Q: What does r2SCAN meta-GGA give for Cs<sub>3</sub>B<sub>6</sub>H<sub>12</sub>Se<sub>4</sub>Br (P6<sub>3</sub>mc, hexagonal)?
A: The linear pressure coefficient of E<sub>g</sub> is 52.1 meV/GPa, the theoretical derivative of the band gap with respect to ln V is -0.65 eV, the theoretical derivative of the smallest direct gap with respect to ln V is -0.69 eV and the hydrostatic bulk modulus is 12.4 GPa.

Task: estimate the r2SCAN+rVV10 result for K<sub>2</sub>As<sub>3</sub> (Fmmm, orthorhombic).
Answer: linear pressure coefficient of E<sub>g</sub> 19.7 meV/GPa, theoretical derivative of the band gap with respect to ln V -0.34 eV and hydrostatic bulk modulus 17.1 GPa